Computed values

Calculations on an O atom (bonded to H and S, and to Ti of the surface) of intact adsorbed MeSO3H on bare TiN(100) (coverage 0.86 per nm²) with RPBE ΔSCF on r²SCAN+rVV10 geometries (remark: not checked against measurements; at best metastable, as a reacted form is lower) yield a core-level O 1s binding-energy shift (relative to O bonded to H and S in gaseous MeSO3H, after adding the adsorbate-free surface's work function) of -2.70 eV. Calculations on an O atom (neighbours Zn at 1.95 Å (which has 4 O), Zn at 2.07 Å (4 O), In at 2.18 Å (5 O), In at 2.22 Å (5 O)) in amorphous In-Ga-Zn oxide (In:Ga:Zn = 3:1:2) (defect-free, quenched sample 6) with r²SCAN ΔSCF (remark: not checked against measurements; a learned potential made the glass) yield an oxygen 1s core-level binding energy minus its mean value in the film without defects of 0.26 eV. With r²SCAN ΔSCF, we obtain for an O atom (neighbours Ga at 1.85 Å (which has 6 O), Ga at 1.96 Å (5 O), In at 2.01 Å (5 O); 2.88 Å from the defect) at an O vacancy holding one H (charge -1; as H on metal; the missing O was bonded to 1 In and 2 Ga; nearest metals Ga at 1.9 Å, Ga at 2.1 Å, In at 2.2 Å, In at 3.5 Å and Ga at 3.7 Å) in amorphous In-Ga-O with In:Ga = 1:1 (remark: not checked against measurements; a learned potential made the glass; metals trap two of the electrons, and in HSE06 such forms are almost never as stable as charge +1; without the cell's charged background, about 0.2 eV higher per unit of positive charge) an oxygen 1s core-level binding energy minus its mean value in the film without defects of -0.36 eV. Calculations on an O atom (neighbours In at 2.13 Å (which has 6 O), In at 2.16 Å (6 O), In at 2.16 Å (6 O), In at 2.18 Å (6 O)) in amorphous In-Ga-O with In:Ga = 3:1 (defect-free, quenched sample 1) with LAK ΔSCF on r²SCAN geometries (remark: not checked against measurements; a learned potential made the glass) yield an oxygen 1s core-level binding energy minus its mean value in the film without defects of 0.27 eV. Calculations on an O atom (bonded to 1 Si at 1.65 Å and 2 Hf at 2.11 to 2.44 Å; 1.5 Å from the defect's centre; 0.3 Å into the monoclinic HfO2 from the interface) at an O vacancy (charge +2; 1.8 Å into the monoclinic HfO2 from the interface) in a stack of monoclinic HfO2(001) on amorphous SiO2 with HSE06 ΔSCF (remark: atoms' shifts narrowly missed their lab check; one small model of the interface; atoms move off their sites) yield an O 1s binding energy shift with respect to the same atom without the defect of 1.83 eV. With r²SCAN ΔSCF on HSE06 geometries, we obtain for an O atom (bonded to 1 Ga at 1.83 Å, 1 Zn at 2.03 Å and 1 In at 2.15 Å; 2.7 Å from the defect's centre; 3.9 Å into the amorphous InGaZnO4 from the interface) at an O vacancy with added H (charge +3; 1.8 Å into the amorphous InGaZnO4 from the interface) in a stack of amorphous InGaZnO4 with an amorphous SiO2 overlayer (remark: atoms' shifts narrowly missed their lab check; one small model of the interface; includes a wider rearrangement of the stack; atoms move off their sites; the passivant doesn't stay bonded at the defect) a core-level shift (CLS) of O 1s from its mean binding energy inside the pristine (defect-free) amorphous InGaZnO4 of 0.49 eV. Calculations on an O atom (neighbours Ga at 1.92 Å (which has 5 O), In at 2.15 Å (4 O), In at 2.16 Å (6 O), In at 2.31 Å (6 O); 2.29 Å from the defect) at an O vacancy holding one H (charge +1; as H on metal; the missing O was bonded to 3 In; nearest metals In at 1.9 Å, In at 2.2 Å, In at 2.8 Å, In at 3.3 Å and In at 3.6 Å) in non-crystalline In–Ga–Zn oxide with [In]:[Ga]:[Zn] = 10:1:1 with HSE06 ΔSCF on r²SCAN geometries (remark: not checked against measurements; a learned potential made the glass; without the cell's charged background, about 0.2 eV higher per unit of positive charge) yield an oxygen 1s core-level binding energy minus its mean value in the film without defects of 0.33 eV. Calculations on an O atom (neighbours Ga at 1.91 Å (which has 4 O), Zn at 1.97 Å (4 O), Zn at 2.05 Å (5 O), In at 2.63 Å (6 O); 1.75 Å from the defect) at an O vacancy (charge +2; the missing O was bonded to 1 In, 1 Ga and 1 Zn; nearest metals Ga at 1.7 Å, Zn at 2.4 Å, In at 2.9 Å, Zn at 3.1 Å and In at 3.6 Å) in amorphous InGaZnO4 (cooled at 270 K/ps) with HSE06 ΔSCF on r²SCAN geometries (remark: not checked against measurements; a learned potential made the glass; the structure isn't a minimum in HSE06; without the cell's charged background, about 0.2 eV higher per unit of positive charge) yield an oxygen 1s core-level binding energy minus its mean value in the film without defects of 0.51 eV. With RPBE ΔSCF on r²SCAN+rVV10 geometries, we obtain for an O atom (bonded to C) of intact adsorbed COS on p(2×2)-O/Ir(111) (0.25 ML, fcc hollow) (coverage 0.98 per nm²) (remark: not checked against measurements; at best metastable, as a reacted form is lower) a ΔBE(O 1s) vs. O bonded to C in COS(g) (adsorbate-free surface work function Φ added) of -4.57 eV. With LAK ΔSCF on r²SCAN geometries, we obtain for an O atom (neighbours Ga at 1.87 Å (which has 4 O), In at 2.08 Å (5 O), In at 2.48 Å (6 O)) in amorphous In-Ga-Zn oxide (In:Ga:Zn = 1:3:2) (defect-free, quenched sample 1) (remark: not checked against measurements; a learned potential made the glass) an oxygen 1s core-level binding energy minus its mean value in the film without defects of -0.75 eV. With PBEsol ΔSCF on r²SCAN+rVV10 geometries, we obtain for an O atom (bonded to Ru, and to Zr of the surface; one of 2 alike) of intact adsorbed RuO4 on hydroxylated m-ZrO2(-111) at a bridging OH coverage of 4.5 nm⁻² (coverage 0.75 per nm²) (remark: not checked against measurements; a bond of the surface opens; less sure, as electrons probably drifted into a level that the hole pulls down) an O 1s binding energy shift relative to O bonded to Ru in gas-phase RuO4 of -4.00 eV. With r²SCAN ΔSCF, we obtain for an O atom (of a hydroxyl; neighbours Zn at 1.98 Å (which has 4 O), In at 2.16 Å (5 O), Zn at 2.33 Å (4 O); H at 1.014 Å; 1.01 Å from the defect) at an O vacancy holding two H (charge +2; as one H on metal and a hydroxyl; the missing O was bonded to 1 In and 2 Zn; nearest metals Zn at 1.9 Å, In at 2.2 Å, Zn at 2.4 Å, In at 3.1 Å and Zn at 3.6 Å) in non-crystalline In–Ga–Zn oxide with [In]:[Ga]:[Zn] = 2:1:3 (remark: a learned potential made the glass; without the cell's charged background, about 0.2 eV higher per unit of positive charge) an oxygen 1s core-level binding energy minus its mean value in the film without defects of 1.14 eV. Calculations on an O atom (neighbours In at 2.08 Å (which has 6 O), In at 2.15 Å (5 O), In at 2.16 Å (5 O), In at 2.26 Å (6 O)) in non-crystalline In2O3 (defect-free, quenched sample 1) with LAK ΔSCF on r²SCAN geometries (remark: not checked against measurements; a learned potential made the glass) yield an oxygen 1s core-level binding energy minus its mean value in the film without defects of -0.08 eV. With r²SCAN ΔSCF on r²SCAN+rVV10 geometries, we obtain for an O atom (bonded to C, and to Ru of the surface; accepting an H bond from O) of intact adsorbed acetylacetone (enol) on Ru(0001) surface with a 1/4 ML p(2×2) oxygen adlayer in hcp hollow sites (coverage 0.99 per nm²) (remark: not checked against measurements) a core-level O 1s binding-energy shift (relative to O bonded to C in gaseous Hacac, after adding the adsorbate-free surface's work function) of -0.49 eV, an initial-state part of the O 1s shift (relative to O bonded to C in gaseous Hacac, after adding the adsorbate-free surface's work function) of 2.18 eV and a final-state (screening) part of the O 1s shift (relative to O bonded to C in gaseous Hacac, after adding the adsorbate-free surface's work function) of -2.67 eV. Calculations on an O atom (neighbours Ga at 1.88 Å (which has 4 O), Ga at 1.92 Å (5 O), Zn at 1.93 Å (5 O); 2.4 Å from the defect) at interstitial H (charge -1; as H on metal; nearest metals Ga at 1.7 Å, Ga at 2.0 Å, Ga at 2.5 Å, Zn at 2.9 Å and Ga at 3.1 Å) in amorphous Ga-Zn-O with Ga:Zn = 5:1 with LAK ΔSCF on r²SCAN geometries (remark: not checked against measurements; a learned potential made the glass; usually not the lowest form at this charge; without the cell's charged background, about 0.2 eV higher per unit of positive charge) yield an oxygen 1s core-level binding energy minus its mean value in the film without defects of -0.98 eV. Calculations on Bi on Al's site in α-Al2O3 (charge 0, atom: O with 3 Al at 1.80 to 1.93 Å, 1 Bi at 2.15 Å and 1 O at 2.30 Å, 2.1 Å from the defect) with PBEsol ΔSCF on r²SCAN geometries (remark: such values missed their lab check) yield an O 1s core-level shift relative to the perfect crystal of -0.56 eV. Calculations on an O atom (bonded to 3 Al at 1.71 to 1.93 Å; 3.0 Å from the defect's centre; 2.9 Å into the amorphous Al2O3 from the interface at the N face (000-1) of GaN) at interstitial H (charge -1; 5.0 Å into the amorphous Al2O3 from the interface at the N face (000-1) of GaN) in a stack of Al2O3/GaN(0001) stack with HSE06 ΔSCF (remark: atoms' shifts narrowly missed their lab check; one small model of the interface; the glass has partly ordered) yield a core-level shift (CLS) of O 1s from its mean binding energy inside the pristine (defect-free) amorphous Al2O3 of -0.23 eV. Calculations on an O atom (bonded to 3 Al at 1.77 to 1.87 Å; 4.7 Å into the amorphous Al2O3 from the electrode's outer plane) in a stack of Mo(110)/a-Al2O3/Mo(110) (+6.2 O/nm²) with r²SCAN ΔSCF (remark: atoms' shifts narrowly missed their lab check; one small model of the interface; the stack has a lower, rebuilt form; the shift's zero is unsure by a few tenths of an eV) yield a ΔEB(O 1s) relative to the a-Al2O3 average taken 3–5.5 Å from the metal electrode of 0.10 eV. With r²SCAN ΔSCF on HSE06 geometries, we obtain for an O atom (bonded to 3 Al at 1.78 to 2.06 Å; 2.2 Å from the defect's centre; 5.4 Å into the amorphous Al2O3 from the interface) at interstitial H (charge +1; 4.2 Å into the amorphous Al2O3 from the interface) in a stack of Al2O3 (amorphous) on In2O3(001) (bixbyite) (remark: atoms' shifts narrowly missed their lab check; one small model of the interface; includes a wider rearrangement of the stack) an O 1s binding energy shift with respect to the same atom without the defect of 0.78 eV. With LAK ΔSCF on r²SCAN geometries, we obtain for an O atom (neighbours Zn at 1.88 Å (which has 5 O), Ga at 1.89 Å (4 O), Zn at 1.92 Å (4 O); 2.42 Å from the defect) at interstitial H (charge -1; as H on metal; nearest metals Ga at 1.6 Å, Zn at 1.9 Å, Ga at 2.5 Å, Zn at 3.2 Å and Zn at 3.5 Å) in non-crystalline In–Ga–Zn oxide with [In]:[Ga]:[Zn] = 1:3:6 (remark: not checked against measurements; a learned potential made the glass; usually not the lowest form at this charge; without the cell's charged background, about 0.2 eV higher per unit of positive charge) an oxygen 1s core-level binding energy minus its mean value in the film without defects of -0.90 eV. Calculations on an O atom (bonded to 2 Si at 1.62 Å with an angle of 126°; 2.5 Å from the defect's centre; 2.5 Å into the amorphous SiO2 from the Si/SiO2 interface at the channel's upper face) at an O vacancy (charge 0; 2.5 Å into the amorphous SiO2 from the Si/SiO2 interface at the channel's upper face) in a stack of HfO2-on-SiO2 dielectric stack on the (110) surface of silicon with PBEsol ΔSCF on HSE06 geometries (remark: atoms' shifts narrowly missed their lab check; one small model of the interface) yield an O 1s binding energy shift with respect to the same atom without the defect of -0.30 eV, an initial-state term of ΔEB(O 1s) relative to the same atom in the defect-free model of -0.14 eV and an O 1s ΔBE, final-state part (with defect minus without, same atom) of -0.16 eV. With HSE06 ΔSCF on r²SCAN geometries, we obtain for an O atom (neighbours Ga at 1.92 Å (which has 4 O), In at 2.11 Å (5 O), In at 2.25 Å (6 O), In at 2.45 Å (5 O)) in non-crystalline In–Ga–Zn oxide with [In]:[Ga]:[Zn] = 2:1:1 (defect-free, quenched sample 3) (remark: not checked against measurements; a learned potential made the glass) an oxygen 1s core-level binding energy minus its mean value in the film without defects of 0.49 eV. With HSE06 ΔSCF on r²SCAN geometries, we obtain for an O atom (of a hydroxyl; neighbours Ga at 1.82 Å (which has 4 O), In at 2.13 Å (6 O); H at 1.010 Å; 1.01 Å from the defect) at interstitial H (charge +1; as a hydroxyl; nearest metals Ga at 2.3 Å, Ga at 2.3 Å, Zn at 2.4 Å, Zn at 2.5 Å and In at 2.6 Å) in amorphous In-Ga-Zn oxide (In:Ga:Zn = 2:2:1) (remark: a learned potential made the glass; includes a lasting rearrangement of the glass; without the cell's charged background, about 0.2 eV higher per unit of positive charge) an oxygen 1s core-level binding energy minus its mean value in the film without defects of 1.00 eV. Calculations on an O atom (in CHO2; bonded to C; accepting 3 H bonds from O) of reacted HCOOH (split into CHO2 (on Hf) and H (on O)) on hydroxylated m-HfO2(-111) with 2.3 terminal OH, 2.3 bridging OH and 2.3 H2O per nm² (coverage 0.76 per nm²) with PBEsol ΔSCF on r²SCAN+rVV10 geometries (remark: not checked against measurements; other products may be lower) yield an O 1s binding energy shift relative to O bonded to C in gas-phase HCOOH of -1.98 eV.